We ran r2SCAN on BaAl2Ge2 (space group Pnma) and found that its occupation n_5p per Ba atom is 5.9, its mean energy of the filled barium 5p states measured from the Fermi level is -14.16 eV, its occupation n_3p per Al atom is 2.0, its mean energy of the filled aluminum 3p states measured from the Fermi level is -4.30 eV, its occupation n_4s per Ge atom is 1.3 and its mean energy of the filled germanium 4s states measured from the Fermi level is -8.87 eV.
When PdCrTe6 (space group P-1) is calculated with r²SCAN+rVV10, the occupation n_5p per Te atom is 4.1 and the mean energy of the filled tellurium 5p states measured from the Fermi level is -3.24 eV.
When Sc3C2 (space group R-3m) is calculated with r²SCAN+rVV10, the occupation n_3d per Sc atom is 1.7, the occupation n_2p per C atom is 3.5 and the mean energy of the filled carbon 2p states measured from the Fermi level is -1.76 eV.
We ran r2SCAN on perovskite PdLaO3 and found that its occupation n_2p per O atom is 4.8 and its mean energy of the filled oxygen 2p states measured from the Fermi level is -3.79 eV.
When LiBaMnO3 (space group Cmcm) is calculated with r²SCAN+U, the occupation n_5p per Ba atom is 5.9, the occupied Ba 5p band centre relative to the VBM is -11.63 eV, the occupation n_3d per Mn atom is 5.0, the occupied Mn 3d band centre relative to the VBM is -3.48 eV, the occupation n_2p per O atom is 5.2 and the occupied O 2p band centre relative to the VBM is -2.72 eV.
When Ba5Te4Se (space group Immm) is calculated with r²SCAN+rVV10, the occupation n_4p per Se atom is 5.5 and the occupied Se 4p band centre relative to the VBM is -1.15 eV.
When MnNi2AgN (space group P4/mmm) is calculated with r2SCAN, the occupation n_3d per Mn atom is 5.5, the mean energy of the filled manganese 3d states measured from the Fermi level is -3.26 eV, the occupation n_3d per Ni atom is 8.8, the mean energy of the filled nickel 3d states measured from the Fermi level is -1.65 eV, the occupation n_4d per Ag atom is 9.8 and the mean energy of the filled silver 4d states measured from the Fermi level is -5.19 eV.
We ran r²SCAN+rVV10 on LiInTeSe (space group I212121) and found that its occupation n_5s per In atom is 1.1, its occupied In 5s band centre relative to the VBM is -5.48 eV, its occupation n_5p per In atom is 1.6, its occupation n_5s per Te atom is 1.7, its occupied Te 5s band centre relative to the VBM is -10.15 eV and its occupation n_5p per Te atom is 4.6.
We ran r2SCAN on AlTaHf2B8 (space group P6/mmm) and found that its occupation n_5d per Hf atom is 3.0, its mean energy of the filled hafnium 5d states measured from the Fermi level is -4.41 eV, its occupation n_5d per Ta atom is 3.9, its mean energy of the filled tantalum 5d states measured from the Fermi level is -5.07 eV, its occupation n_3p per Al atom is 1.4 and its mean energy of the filled aluminum 3p states measured from the Fermi level is -8.43 eV.
We ran r²SCAN+rVV10 on Ge3As2Te6 (space group R-3m) and found that its occupation n_4s per Ge atom is 1.9, its occupied Ge 4s band centre relative to the VBM is -7.57 eV, its occupation n_4p per Ge atom is 2.2, its occupied Ge 4p band centre relative to the VBM is -4.12 eV, its occupation n_4s per As atom is 1.9 and its occupied As 4s band centre relative to the VBM is -11.05 eV.
We ran r2SCAN on Zn5GaAl2 (space group Immm) and found that its occupation n_3p per Al atom is 2.9 and its mean energy of the filled aluminum 3p states measured from the Fermi level is -4.30 eV.
We ran r2SCAN on Sn6EuNa8 (space group P2_1/m) and found that its occupation n_5d per Eu atom is 1.7, its mean energy of the filled europium 5d states measured from the Fermi level is -2.52 eV, its occupation n_4f per Eu atom is 6.9, its mean energy of the filled europium 4f states measured from the Fermi level is -0.27 eV, its occupation n_5s per Sn atom is 1.5 and its mean energy of the filled tin 5s states measured from the Fermi level is -7.08 eV.
When Zn5Mg6Sr3 (space group Pmmn) is calculated with r2SCAN, the occupation n_3d per Zn atom is 10 and the mean energy of the filled zinc 3d states measured from the Fermi level is -7.27 eV.
When Ga2Au8Ca (space group C2/m) is calculated with r2SCAN, the occupation n_5d per Au atom is 9.7, the mean energy of the filled gold 5d states measured from the Fermi level is -4.85 eV, the occupation n_4s per Ga atom is 1.4, the mean energy of the filled gallium 4s states measured from the Fermi level is -6.86 eV, the occupation n_4p per Ga atom is 2.5 and the mean energy of the filled gallium 4p states measured from the Fermi level is -4.36 eV.
We ran r2SCAN on CuPdNi2Sc4 (space group R-3m) and found that its occupation n_3d per Sc atom is 1.9, its mean energy of the filled scandium 3d states measured from the Fermi level is -2.18 eV, its occupation n_3d per Ni atom is 8.9, its mean energy of the filled nickel 3d states measured from the Fermi level is -1.99 eV, its occupation n_4d per Pd atom is 9.3 and its mean energy of the filled palladium 4d states measured from the Fermi level is -3.98 eV.
We ran r2SCAN on Ga2Ir2Ca (space group P4/nmm) and found that its occupation n_5d per Ir atom is 8.3, its mean energy of the filled iridium 5d states measured from the Fermi level is -2.40 eV, its occupation n_4s per Ga atom is 1.2, its mean energy of the filled gallium 4s states measured from the Fermi level is -7.00 eV, its occupation n_4p per Ga atom is 2.2 and its mean energy of the filled gallium 4p states measured from the Fermi level is -3.44 eV.